| formula | space group | system | theory | remark | result |
|---|---|---|---|---|---|
| hafnon (hafnium(IV) silicate) | - | V_Hf–F_O, charge state -3, Cs symmetry | PBEsol at r²SCAN's lattice | - | d(F–Si) at the defect 1.627 Å |
| 4H-SiC | P63mc | F on C's site next to a vacancy of C, 4H polytype, charge +3, C1 symmetry | HSE06 at r²SCAN's lattice | - | length of the shortest F–Si bond at the defect center 1.834 Å |
| (2×1)-reconstructed Si(100) surface with each dimer atom capped by one H | - | F atom (bonded to Si of the surface; one of 2 alike) of reacted SF4 (split into F2S (on Si) and 2 × F (on Si)), θ = 0.85 nm⁻² | r²SCAN+rVV10 | other products may be lower | interatomic distance of the F-Si bond (adsorbate to substrate) 1.61 Å; height h above the top non-H atom of the adsorbate-free slab 2.7 Å |
| α-quartz SiO2 | P3221 | F on O's site next to Sn on Si's site, charge +1, C1 symmetry | HSE06 at r²SCAN's lattice | - | d(F–Si) at the defect 1.584 Å |